CuSbS3 in Cc by r2SCAN+rVV10 => atomic volume 22.6 Å^3/atom
ordered BeTe0.5S0.5 in I-42d by r2SCAN => shear modulus 54 GPa, modulus of elasticity 131 GPa
CaCdGe in P-62m by rev-vdW-DF2 => ΔH_f -0.55 eV per atom
Cd2SiS4 in I-4, temperature: 600, bands: hse06, carriers: holes, doping: 19 by derived from AMSET without the carriers' screening of phonons (r2SCAN's bands fitted to HSE06's, with spin-orbit coupling), and from the phonons' Boltzmann equation (r2SCAN+rVV10) => maximum p-type thermoelectric figure of merit at 600 K (κ_L scaled from 300 K) 0.112
LiAlAs2O7 in C2 by r2SCAN+rVV10 => bulk modulus 123 GPa
HfTiO4 in P2/c by r2SCAN+U => atomic volume 10.5 Å^3/atom
Ni2Pd3 in C2/c by r2SCAN => net magnetization 0.55 μB/atom
(111)-oriented Sr2Mg16In surface in Cm by r2SCAN => surface energy 0.73 J/m²
La4Ir2I3 in P-3m1 by vdW-DF3-opt2 => crystal density 7.44 g/cm^3, decomposition energy ΔE_d (compound minus competing phases) 27 meV atom⁻¹, density of states at the Fermi energy 0.61 per eV per atom
beta-Sr2SiO4 in P21/c, temperature: 300 by Boltzmann equation in the hybrid HSE06 => mean phonon thermal conductivity at 300 K from Boltzmann transport with the HSE06 hybrid functional 1.67 W/m-K, lattice thermal conductivity along the least conductive direction at 300 K (BTE, HSE06) 1.41 W/m-K, HSE06 Boltzmann-transport lattice thermal conductivity anisotropy (highest/lowest direction) at 300 K 1.46, HSE06-BTE average phonon linewidth normalized by frequency at 300 K 3.53 %, HSE06 BTE fraction of phonon thermal conductivity arising from intermode tunneling at 300 K 25.93 %
Pb2Ti3O8 in C2/m by r2SCAN+rVV10 => atomic volume 13.6 Å^3/atom
β-CrO(OH) in Pmn21 by r2SCAN+U => net magnetization 0.00 μB/atom
Pt2Ge3 in Pnma by r2SCAN => crystal density 11.48 g/cm^3, decomposition energy ΔE_d (compound minus competing phases) -26 meV atom⁻¹, cohesive energy of the solid 5.01 eV per atom, density of states at the Fermi energy 0.21 per eV per atom
ScHf3 in P63/mmc by r2SCAN => RMS Fermi velocity v_F,rms 3.69 10⁵ m/s, plasma frequency ω_p along a 3.08 eV, b-axis plasma frequency 3.08 eV, plasma frequency ω_p along c 3.31 eV
Ba2PtZn in Amm2, start: r²SCAN by G0W0@r2SCAN => G0W0 quasiparticle lifetime of electrons 2 eV above the Fermi level 2.5 fs, inelastic mean free path (IMFP) of 2 eV electrons from G₀W₀ 1.03 nm, G0W0 hole lifetime at 2 eV 4.9 fs, hole IMFP at 2 eV (G0W0) 1.1 nm, inelastic mean free path (IMFP) of 5 eV electrons from G₀W₀ 0.4 nm
YNi2Al3 in P6/mmm by r2SCAN => bulk modulus 123 GPa
BiInSe in Pnma by r2SCAN+rVV10, without spin-orbit coupling, at 300 K => DOS effective mass of electrons m_de 0.19 m_e, hole density-of-states effective mass 1.61 m_e
LaTh4N5 in I4/m by r2SCAN => lowest plasma energy ħω_p over all polarisations 5.67 eV, ω_p,mid/ω_p,max (principal values) 0.94, total solar absorptance of a smooth, flat surface 37 %, daylight transmittance at a film thickness of 10 nm 81 %, plasmonic quality factor −ε_1/ε_2 at 633 nm 1.24, power reflection coefficient at 633 nm 57 %
tetragonal spinel Cu2GeO4 by r2SCAN with the gap of HSE06, with independent particles => film extinction coefficient at 248 nm 0.65, refractive index n of the film at 248 nm 2.01
MgNi9O10 in P-1 by r2SCAN+U => ΔH_f -1.42 eV per atom
anti-K2NiF4-type Sr4Sb2O by r2SCAN+rVV10 => crystal density 4.79 g/cm^3, decomposition energy ΔE_d (compound minus competing phases) -78 meV atom⁻¹, cohesive energy of the solid 4.16 eV per atom
(001)-oriented monoclinic Li2SnO3 surface by r2SCAN (remark: may be polar) => surface energy 2.95 J/m²
SrCuTeF in P4/nmm by HSE06 => calculated minimum direct band gap 2.61 eV, crystal density 5.89 g/cm^3, decomposition energy ΔE_d (compound minus competing phases) -15 meV atom⁻¹
Sc4O4TeS2 in Amm2 by r2SCAN => bulk modulus 110 GPa